First-principles data

DFT (r2SCAN) run on Cr3Ru [P4/mmm], (110) surface, 8.0 Å film (remark: doubtful) finished: D(E) averaged from about 0.2 eV below to about 0.2 eV above EF = 0.874 states/eV per atom, spin polarization near the Fermi level = 35.84 %, largest atomic spin magnetic moment = 3.306 μ_B
hybrid DFT (HSE06) run on SnAu4Y [P4/mmm] finished: D(E) averaged from about 0.2 eV below to about 0.2 eV above EF = 0.309 states/eV per atom
hybrid DFT (HSE06) run on CuRh3Ti2 [P-3m1], (10-10) surface plane, 7.4-Å-thick slab finished: D(E) averaged from about 0.2 eV below to about 0.2 eV above EF = 0.536 states/eV per atom
vdW-DF3-opt2 run on Ag7Cu [P4/mmm], (110) surface, 10.1 Å film finished: D(E) averaged from about 0.2 eV below to about 0.2 eV above EF = 0.274 states/eV per atom
HISS run on In2AgSc3 [P4/mmm], (110) surface plane, 9.5-Å-thick slab (remark: doubtful) finished: D(E) averaged from about 0.2 eV below to about 0.2 eV above EF = 0.631 states/eV per atom
vdW-DF-cx run on Cu2IrMg4, (0001)-cut slab, around 14 Å in thickness, indices relative to the ordered structure's axes, outermost Mg exchanged for Al finished: D(E) averaged from about 0.2 eV below to about 0.2 eV above EF = 0.466 states/eV per atom
hybrid DFT (HSE06) run on NiNbTi [Ima2], (010) surface plane, 6.1-Å-thick slab finished: D(E) averaged from about 0.2 eV below to about 0.2 eV above EF = 0.709 states/eV per atom
DFT (r2SCAN) run on BaPtAuBi2, (100) film, about 10 Å thick (on the ordered crystal's own axes) finished: D(E) averaged from about 0.2 eV below to about 0.2 eV above EF = 0.449 states/eV per atom
hybrid DFT (HSE06) run on AuPd2Fe [P4/mmm], (110) surface plane, 5.9-Å-thick slab finished: D(E) averaged from about 0.2 eV below to about 0.2 eV above EF = 0.233 states/eV per atom, spin polarization near the Fermi level = -8.36 %
DFT (r2SCAN) run on Ti3In [I4/mmm] finished: D(E) averaged from about 0.2 eV below to about 0.2 eV above EF = 0.799 states/eV per atom, Fermi-surface average of vF = 2.715 10⁵ m/s
DFT (r2SCAN) run on Fe8Si [I4/mmm], (101) surface plane, 9.3-Å-thick slab finished: D(E) averaged from about 0.2 eV below to about 0.2 eV above EF = 0.623 states/eV per atom, spin polarization near the Fermi level = -46.54 %, largest atomic spin magnetic moment = 2.948 μ_B
hybrid DFT (HSE06) run on Rh3Ru, (100)-cut slab, ~8 Å thick, outermost Ru replaced by Os finished: D(E) averaged from about 0.2 eV below to about 0.2 eV above EF = 1.010 states/eV per atom
DFT (PBEsol) run on Ti2Zr2N3 [C2/m] finished: D(E) averaged from about 0.2 eV below to about 0.2 eV above EF = 0.471 states/eV per atom
HISS run on CaYPt2, (110) film, about 10 Å thick (on the ordered crystal's own axes), with Ba for the outermost Ca finished: D(E) averaged from about 0.2 eV below to about 0.2 eV above EF = 0.387 states/eV per atom
hybrid DFT (HSE06) run on Al5Ru6Nb [Immm], (001) surface plane, 19.1-Å-thick slab finished: D(E) averaged from about 0.2 eV below to about 0.2 eV above EF = 0.448 states/eV per atom
HISS run on Au3Ag5 [I-4m2], (100) surface, 6.1 Å film finished: D(E) averaged from about 0.2 eV below to about 0.2 eV above EF = 0.293 states/eV per atom
DFT (r2SCAN) run on RuLiO3 [Pnma], (001) surface plane, 5.0-Å-thick slab finished: D(E) averaged from about 0.2 eV below to about 0.2 eV above EF = 0.622 states/eV per atom
r2SCAN+D3(BJ)-ATM run on ReMo2WSe8 [Pm], freestanding sheet, N = 3 layers finished: D(E) averaged from about 0.2 eV below to about 0.2 eV above EF = 0.422 states/eV per atom
r2SCAN+SOC run on TaYN2 [P63/mmc], (11-20) surface plane, 4.7-Å-thick slab finished: D(E) averaged from about 0.2 eV below to about 0.2 eV above EF = 0.388 states/eV per atom
mBEEF run on Al2Au, (311)-cut slab, ~13 Å thick, outermost Al replaced by Sn finished: D(E) averaged from about 0.2 eV below to about 0.2 eV above EF = 0.364 states/eV per atom
r2SCAN+SOC run on HfTi2AlN [Cmcm] finished: D(E) averaged from about 0.2 eV below to about 0.2 eV above EF = 0.476 states/eV per atom
WC run on Sn3AgNi3 [Cm], (010) surface plane, 4.1-Å-thick slab finished: D(E) averaged from about 0.2 eV below to about 0.2 eV above EF = 0.867 states/eV per atom
DFT (r2SCAN) run on Ga2Sn2Bi [P4/mbm], (100) surface, 12.8 Å film (remark: doubtful) finished: D(E) averaged from about 0.2 eV below to about 0.2 eV above EF = 0.364 states/eV per atom
PBEsol+SOC run on AlCo2Ru [Fm-3m], (110) surface plane, 4.1-Å-thick slab finished: D(E) averaged from about 0.2 eV below to about 0.2 eV above EF = 1.176 states/eV per atom, largest atomic spin magnetic moment = 1.085 μ_B, max. abs. orbital moment on a single atom = 0.088 μ_B
DFT-LDA run on Ag4ScY [P4/mmm], (101) surface plane, 10.0-Å-thick slab finished: D(E) averaged from about 0.2 eV below to about 0.2 eV above EF = 0.573 states/eV per atom
optPBE-vdW run on Sn3NiPd2La3 [P-62m], (10-10) surface plane, 19.7-Å-thick slab finished: D(E) averaged from about 0.2 eV below to about 0.2 eV above EF = 0.464 states/eV per atom
optPBE-vdW run on CuAg2SbTe4 [I-42m] finished: D(E) averaged from about 0.2 eV below to about 0.2 eV above EF = 0.440 states/eV per atom
r2SCAN+SOC run on ZnHf2 [I4/mmm], (100) surface plane, 9.6-Å-thick slab finished: D(E) averaged from about 0.2 eV below to about 0.2 eV above EF = 0.784 states/eV per atom
DFT (r2SCAN) run on Hf4Fe [I4/m], (100) surface, 7.7 Å film finished: D(E) averaged from about 0.2 eV below to about 0.2 eV above EF = 0.896 states/eV per atom, spin polarization near the Fermi level = 13.25 %, largest atomic spin magnetic moment = 1.262 μ_B
DFT-LDA run on AuRu2Y3 [P4/mmm], (110) surface plane, 4.8-Å-thick slab (remark: doubtful) finished: D(E) averaged from about 0.2 eV below to about 0.2 eV above EF = 0.693 states/eV per atom
DFT (PBEsol) run on CuIrMg3 [Cmcm], (001) surface plane, 8.9-Å-thick slab finished: D(E) averaged from about 0.2 eV below to about 0.2 eV above EF = 0.448 states/eV per atom
DFT (PBEsol) run on HfRu2Si2 [I4/mmm], (100) surface, 8.1 Å film finished: D(E) averaged from about 0.2 eV below to about 0.2 eV above EF = 0.566 states/eV per atom